First-principles data

PBEsol (partly with r²SCAN force constants) + T-matrix and Boltzmann transport predicts that the Mg_C defect in 4H-SiC (4H polytype, quasi-cubic (k) C site, neutral, Mg relaxed off the site, like an interstitial beside a vacancy, averaged over directions) (remark: the same calculation in r2SCAN missed its lab check; rough, as it's largely extrapolated to long waves; from a small supercell, whose images affect the defect strongly) has a lattice thermal conductivity at 300 K for a defect concentration of 1 × 10²¹ cm⁻³ of 56.2 W m-1 K-1.